First-principles data

According to r2SCAN meta-GGA, Cu substituting for Li in LiInW2O8 (C2/c) (1 in 4) has a lattice constant a of 9.591 Å, a b-axis lattice constant of 11.66 Å, a cell length c of 4.952 Å, a ⟨d⟩ from the doped site to its 4 NNs of 2.080 Å and a volume change per atom of 0.060 %.
At the HSE06 hybrid DFT level, tetragonal Ta$_3$Si$_2$ (P4/mbm) shows an electronic DOS in a window of about ±0.4 eV centered on the Fermi energy of 0.419 states/eV per atom.
At the DFT (PBEsol) level, the (11-20) surface plane of hexagonal YPtP (P-6m2) (12.2 Å thick film) shows a work function Φ of 4.12 eV.
At the HSE06 hybrid DFT level, monoclinic LiYW$_2$O$_8$ (P2/c) shows a calculated maximum gap around the Fermi energy of 5.203 eV and a calculated E$_{LUMO}$ − E$_{HOMO}$ of 5.203 eV.